DFT results

crystal & symmetry & case & functional & remark & result & measured \\
\hline
CsK3Cl4 & Cmmm & +4.5% biaxial strain in the (010) plane & DFT (PBEsol) & - & average volume per atom 35.8 Å³ per atom & - \\
Mg$_2$CdSTe$_2$ & C222, #21 & - & DFT (r2SCAN) & - & computed smallest direct gap 1.248 eV & - \\
Ga6N2P2BiSb & P1 & - & optB88-vdW & doubtful: it includes the strain energy of another functional's geometry & mixing energy relative to Ga$_3$NPSb and Ga$_3$NPBi in the Cm structure 3.942 meV atom⁻¹ & - \\
LaCoAgSi2 & F222 & - & r2SCAN+rVV10 & - & net magnetic moment μ 0.32 μB/atom & - \\
Ca$_4$SSe$_3$ & P4/mmm, #123 & - & PET-OMAD-S (machine-learned potential) & - & single-crystal elastic constant C44 26.55 GPa; Hill-averaged Poisson ratio 0.228; longitudinal sound speed in the polycrystalline material 5.176 km s⁻¹; transverse acoustic velocity v$_T$ in polycrystalline form 3.071 km s⁻¹; elastic-constant Debye temperature T$_D$ 348.5 K & - \\
ZrNiSi & P63mc & - & DFT (r2SCAN) & - & density of states N(E) averaged over approximately E$_F$ ± 0.2 eV 0.240 states/eV per atom; Drude plasma energy ħω_p averaged over directions 1.714 eV; in-plane Drude plasma frequency 1.890 eV; ω$_p$ ∥ c 1.294 eV; ρ$_{0λ}$ averaged over transport directions 52.65 10⁻¹⁶ Ω m²; bulk resistivity × MFP, basal plane 50.62 10⁻¹⁶ Ω m² & - \\
ZnMg$_3$O$_4$ & P4/mmm, #123 & - & PET-OMat-S (machine-learned potential) & - & directionally averaged lattice thermal conductivity κ$_L$ at room temperature 14.59 W/(m·K); κ$_{ph}$(300 K) perpendicular to the c axis 15.07 W/(m·K); lattice thermal conductivity in the c direction at room temperature 13.64 W/(m·K); direction-averaged lattice contribution to the thermal conductivity at room temperature with every element isotopically pure 15.03 W/(m·K) & - \\
CdFrICl$_2$ & P4/mmm, #123 & - & LDA+SOC & - & formation energy -1.46 eV per atom & - \\
Sn$_3$PtBa & I4mm, #107 & on the lattice of BaPtGe3 & PBEsol+SOC & - & density of states N(E) averaged over approximately E$_F$ ± 0.2 eV 0.277 states/eV per atom & - \\
Ge$_8$SiC & Imm2, #44 & - & PET-OMAD-S (machine-learned potential) & - & wavenumber of the lowest-lying optical phonon at the Brillouin zone centre (negative if imaginary) 58.57 cm^-1 & - \\
Ag10PtAu & Fmmm & -1.5% biaxial strain in the (100) plane & HSEsol & - & computed band gap 0.00 eV & - \\
Zn$_3$Zr$_2$Ti & P4/mmm, #123 & - & r2SCAN+rVV10 & - & average volume per atom 17.1 Å³ per atom & - \\
Ga$_3$NPSb & P1, #1 & - & optB88-vdW & - & density of states N(E) averaged over approximately E$_F$ ± 0.4 eV 0.127 states/eV per atom & - \\
Ni$_4$PdCo & P3m1, #156 & -1.2% uniaxial strain along [11-20] & hybrid DFT (HSE06) & doubtful: the cell isn't fully relaxed & average volume per atom 12.5 Å³ per atom & - \\
Mn2Pb3Se2Te3 & R3m & - & DFT (PBEsol) & not the ground state; without LO-TO splitting & highest Γ-point phonon frequency 159 cm^-1 & - \\
YSH & P-6m2, #187 & - & DD-r2SCANH & - & computed smallest direct gap 3.343 eV & - \\
Sn$_3$Pt$_3$Zr$_2$Hf & Amm2, #38 & on the lattice of HfZr2Pt3Zn3 & DFT (PBEsol) & - & wavenumber of the lowest-lying optical phonon at the Brillouin zone centre (negative if imaginary) -66.32 cm^-1 & - \\
TaZn3 & P4/mmm & - & DFT (PBEsol) & - & density of states N(E) averaged over approximately E$_F$ ± 0.2 eV 0.259 states/eV per atom; Voigt–Reuss–Hill shear modulus 63.01 GPa; Young's modulus (Voigt–Reuss–Hill average) 163.3 GPa; single-crystal elastic constant C11 228.4 GPa; single-crystal elastic constant C12 85.31 GPa; single-crystal elastic constant C13 108.8 GPa & - \\
Mo$_2$ZrC$_2$ & Immm, #71 & - & DFT-LDA & doubtful: it includes the strain energy of another functional's geometry & formation energy -0.41 eV per atom & - \\
TaTi3Si2Ge2 & Pmmm & - & DFT (PBEsol) & - & compression modulus 144 GPa & - \\
chalcopyrite MgSiN2 & I-42d & at 20 GPa & DFT (r2SCAN) & - & a 4.530 Å; unit-cell edge length c 7.493 Å; volumetric mass density 3.474 g/cc; average nearest-neighbor distance 1.789 Å; smallest first-neighbour distance of nitrogen 1.711 Å; maximum first-shell bond length around nitrogen 1.711 Å & MgSiN2 (Pna21) at ambient pressure: density 3.12 g/cm³ (X-ray density, X-ray powder diffraction) \\
PdKCsH$_2$ & I4mm, #107 & - & DFT (PBEsol) & - & single-crystal elastic constant C13 10.24 GPa; single-crystal elastic constant C33 16.18 GPa; single-crystal elastic constant C44 3.09 GPa; Hill-averaged Poisson ratio 0.324; longitudinal sound speed in the polycrystalline material 2.375 km s⁻¹; transverse acoustic velocity v$_T$ in polycrystalline form 1.211 km s⁻¹ & - \\
In$_6$NP$_4$As & P3m1, #156 & - & PET-OMAD-S (machine-learned potential) & - & wavenumber of the lowest-lying optical phonon at the Brillouin zone centre (negative if imaginary) 29.37 cm^-1 & - \\
Li3GaP2O8 & C2/m & - & r2SCANh & - & computed band gap 6.08 eV & - \\